{"compound": "a Ge dangling bond (backed by three Ge) near the interface of HfO2 on Ge(001)", "system": "0.7 Å into the Ge from interface 2, the lower (001) face of Ge against HfO2, total charge 0, reaction: Ge-H + H′2 → Ge-H′ + HH′", "method": "r2SCAN+rVV10", "remark": "one path at one site in one model; an end point may not be fully relaxed; more than one step, with one saddle converged; not checked against measurements", "energy of the transition state relative to the neutral passivated site alone and H2 in the gas [eV]": 1.10}